Calculated properties

compound & symmetry & system & method & remark & result \\
\hline
Al7 B1 N8 & Cm, #8 & Eu_Al defect, 4b (0.34 0.24 0.17), allowed μi giving the lowest defect E_form & r2SCAN with HSE06 band edges & - & formation energy E_f of the defect with charge +3 for a Fermi level at the top of the valence band 0.74 eV; formation energy E_f of the defect with charge +2 for a Fermi level at the top of the valence band 0.74 eV; formation energy E_f of the defect with charge +1 for a Fermi level at the top of the valence band 1.17 eV; formation energy E_f of the defect with charge 0 for a Fermi level at the top of the valence band 2.63 eV; formation energy E_f of the defect with charge -1 for a Fermi level at the top of the valence band 5.43 eV; formation energy E_f of the defect with charge -2 for a Fermi level at the top of the valence band 11.14 eV \\
zinc-blende Si0.5Ge0.5 & F-43m, #216 & P_Si defect, ordered alloy & HSE06 & P_Si(+1) can rearrange into a lower defect; shallow levels aren't counted & sole stable charge state q 1 e \\
cubic Y2O3 & - & B_O defect & r2SCAN with HSE06 band edges & further charges may be stable & PL band width W(300 K) for hole capture by the +2 state 0.61 eV \\
lithium aluminum chloride LiAlCl4 & P21/c, #14 & (010) face, Li termination above Cl, from the bulk band edges & HSE06 & - & CBM depth below vacuum 1.86 eV \\
C2 O12 P2 Sn4 & P21/c, #14 & (010) face, O (out of CO) termination above Sn, O (out of SnO), O, P, O, Sn (out of SnO), C (out of CO), 4 O, CO, Sn, SnO, O, O, P, P, O, O, SnO, Sn, CO and 4 O, from the bulk band edges & r2SCAN & - & CBM depth below vacuum 3.74 eV \\
alpha-BaSn(PO4)2 & - & O_i defect, at the defect's most favorable μ limit & r2SCAN with HSE06 band edges & - & formation energy E_f of the defect with charge +2 for a Fermi level at the top of the valence band 1.69 eV; formation energy E_f of the defect with charge +1 for a Fermi level at the top of the valence band 1.51 eV; formation energy E_f of the defect with charge 0 for a Fermi level at the top of the valence band 3.67 eV; formation energy E_f of the defect with charge -1 for a Fermi level at the top of the valence band 6.82 eV; formation energy E_f of the defect with charge -2 for a Fermi level at the top of the valence band 10.15 eV \\
Cu1 Mn1 O3 S1 Sr2 & P4/nmm, #129 & (102) face, O termination above Mn (out of SrMnO), SrO (out of SrMnO) and Cu & r2SCAN & - & directionally averaged tensile surface stress 1.0 N/m \\
rubidium silver bismuth bromide RbAgBi2Br8 & P-1, #2 & - & r2SCAN+rVV10 & - & volume 34.6 Å^3/atom \\